Simulation summary

Formula & Space group & Case & Functional & Result \\
\hline
B-Nb$_2$O$_5$ & - & Pt substituting for Nb (Pt$_{\mathrm{Nb}}$) & DFT (r2SCAN) & Bader charge of the Pt atom in charge state +2 2.13 e; Bader charge of the Pt atom in charge state +1 2.05 e; Bader charge of the Pt atom in charge state 0 1.91 e; Bader charge of the Pt atom in charge state -1 1.81 e; Bader charge of the Pt atom in charge state -2 1.60 e; Bader charge of the Pt atom in charge state -3 1.38 e \\
cubic Sc$_2$O$_3$ & Ia$\bar{3}$ & Pt substituting for Sc (Pt$_{\mathrm{Sc}}$), Wyckoff 24d, CN = 6 (O), d$_{avg}$ = 2.12 Å & DFT (r2SCAN) & Bader charge of the Pt atom in charge state +2 1.77 e; Bader charge of the Pt atom in charge state +1 1.56 e; Bader charge of the Pt atom in charge state 0 1.24 e; Bader charge of the Pt atom in charge state -1 0.84 e; Bader charge of the Pt atom in charge state -3 -0.08 e \\